{"compound": "Gd2MgGe2", "space_group": "P4/mbm", "method": "DFT-r2SCAN", "mean net atomic charge of Gd from Bader analysis [e]": 1.34, "mean net atomic charge of Mg from Bader analysis [e]": 1.02, "mean net atomic charge of Ge from Bader analysis [e]": -1.85}
{"compound": "Sr2NiIrO6", "space_group": "P1", "method": "r2SCAN+U", "cell volume per atom [Å³ per atom]": 12}
{"compound": "Hf2SeS2", "space_group": "Immm", "method": "DFT-r2SCAN", "ρλ along the worst axis [×10⁻¹⁶ Ω m²]": 36.0}
{"compound": "VFe3Al2", "space_group": "Cmmm", "method": "DFT-r2SCAN", "intraband plasma frequency [eV]": 1.82, "square root of the mean-square Fermi velocity [×10⁵ m/s]": 1.56, "product of resistivity and mean free path [×10⁻¹⁶ Ω m²]": 26.4, "minimum plasma frequency [eV]": 1.05, "max. plasma freq. [eV]": 2.13, "resistivity–mean free path product along the best axis [×10⁻¹⁶ Ω m²]": 20.4}
{"compound": "NdRe2", "space_group": "P63/mmc", "method": "DFT-r2SCAN", "mean Bader basin volume V_Bader of Nd [Å3]": 17.5, "mean Bader basin volume V_Bader of Re [Å3]": 20.4}
{"compound": "Tl2MnGeTe4", "space_group": "I-42m", "method": "r2SCAN+rVV10", "mean Bader basin volume V_Bader of Tl [Å3]": 28.8, "mean Bader basin volume V_Bader of Mn [Å3]": 16.4, "mean Bader basin volume V_Bader of Ge [Å3]": 19.4, "mean Bader basin volume V_Bader of Te [Å3]": 38.7}
{"compound": "Mg2Pt4Cu2B", "space_group": "I4/mmm", "method": "DFT-r2SCAN", "lightness in the CIE L*a*b* color space": 78, "a* coordinate in CIELAB color space": -2, "CIELAB b* (+ yellow, − blue)": -3, "C*_ab": 4}
{"compound": "hexagonal Laves phase TmOs2", "method": "DFT-r2SCAN", "hyperbolic bandwidth [eV]": 0.00, "average interband contribution to Im(ε) in the 800–2500 nm range": 48}